LDA gives trigonal SiSb$_{4}$Te$_{7}$ (P$\bar{3}$m1) (remark: doubtful: the gap is so narrow that the bands may be inverted) a reciprocal of the direction-averaged inverse hole effective mass of 0.074 m0.

PBEsol predicts that rhombohedral NaSbSeTe (R3m) (remark: doubtful) has a reciprocal of the direction-averaged inverse hole effective mass of 0.476 m0.

r2SCAN predicts that triclinic C$_{2}$H$_{7}$N$_{3}$O$_{2}$ (P$\bar{1}$) ((010) in-plane biaxial strain of +2.4%) has a reciprocal of the direction-averaged inverse hole effective mass of 4.283 m0.

vdW-DF gives triclinic SnC$_{2}$N$_{2}$Se$_{2}$ (P$\bar{1}$) (at 3 GPa) (remark: doubtful) a reciprocal of the direction-averaged inverse hole effective mass of 0.797 m0.